First-principles data

According to DFT (r2SCAN), Rh14CuZn (P4/mmm, No. 123) has an energy of formation of -0.02 eV per atom. At the DFT (r2SCAN) level, Ca6Ag5Bi (Immm, No. 71) shows an energy of formation of -0.41 eV per atom. At the r²SCAN+rVV10 level, Lu2CI2 (R-3m, No. 166) shows an energy of formation of -1.17 eV per atom. At the r²SCAN+rVV10 level, C20H12Ag2O4 (C2/c, No. 15) shows an energy of formation of -0.14 eV per atom. At the DFT (r2SCAN) level, Ba3WO5I2 (Cmcm, No. 63) shows an energy of formation of -2.73 eV per atom. At the DFT (r2SCAN) level, ScRh2In (Fm-3m) shows an energy of formation of -0.93 eV per atom. According to DFT (r2SCAN), Cs3Ag2LaF9 (P-3m1, No. 164) has an energy of formation of -2.79 eV per atom. According to DFT (r2SCAN), Y6AuZn5 (Cmmm) has an energy of formation of -0.48 eV per atom. According to r²SCAN+rVV10, C13H10BrN3O (P-1, No. 2) has an energy of formation of -0.09 eV per atom. At the DFT (r2SCAN) level, Zr2FeCu (P4/mmm) shows an energy of formation of -0.09 eV per atom. At the DFT (r2SCAN) level, Ta4WMn5 (P4/mmm) shows an energy of formation of -0.05 eV per atom. According to DFT (r2SCAN), Rb3Pu(PO4)2 (C2/m, No. 12) has an energy of formation of -2.69 eV per atom. According to r²SCAN+rVV10, KNa2BiBr6 (R3, No. 146) has an energy of formation of -1.44 eV per atom. According to DFT (r2SCAN), La4YMg3 (P4/mmm, No. 123) has an energy of formation of -0.07 eV per atom. According to DFT (r2SCAN), CuGe13Si17P (Pm, No. 6) has an energy of formation of 0.03 eV per atom. At the DFT (r2SCAN) level, CuIn2 (C2/c, No. 15) shows an energy of formation of -0.02 eV per atom. According to DFT (r2SCAN), Fr2NaScF6 (Fm-3m, No. 225) has an energy of formation of -3.53 eV per atom. At the DFT (r2SCAN) level, YCo2RhB2 (Cmmm, No. 65) shows an energy of formation of -0.53 eV per atom. According to r²SCAN+U, ZnMoF6 (C2/m, No. 12) has an energy of formation of -2.68 eV per atom. At the r²SCAN+rVV10 level, La3GeBi (Cmcm, No. 63) shows an energy of formation of -0.95 eV per atom. According to DFT (r2SCAN), Ba4RhAs (P21/c) has an energy of formation of -0.61 eV per atom. At the DFT (r2SCAN) level, La12In3Sn (P4/mmm, No. 123) shows an energy of formation of -0.43 eV per atom. At the DFT (r2SCAN) level, Ba3Ca2Au4Zn2 (P-3m1, No. 164) shows an energy of formation of -0.61 eV per atom. At the DFT (r2SCAN) level, Ca2MgZn3In4 (P-4m2, No. 115) shows an energy of formation of -0.33 eV per atom. At the r²SCAN+rVV10 level, CsK2In3Br6 (C2/m, No. 12) shows an energy of formation of -1.33 eV per atom. According to r²SCAN+rVV10, MnGaSe3 (Cmc21, No. 36) has an energy of formation of -0.72 eV per atom. According to DFT (r2SCAN), Sr4RhH7 (C2/m, No. 12) has an energy of formation of -0.56 eV per atom. According to DFT (r2SCAN), Sc3ZrCu2 (P4mm, No. 99) has an energy of formation of -0.12 eV per atom. According to DFT (r2SCAN), Mn2HfAl (Fm-3m, No. 225) has an energy of formation of -0.20 eV per atom. According to r²SCAN+rVV10, CsAgMnTe2 (Cmme, No. 67) has an energy of formation of -0.73 eV per atom. At the r²SCAN+rVV10 level, Cu2Se3O6 (P-1) shows an energy of formation of -0.62 eV per atom. At the DFT (r2SCAN) level, Ag4GaSn (Imma, No. 74) shows an energy of formation of 0.05 eV per atom.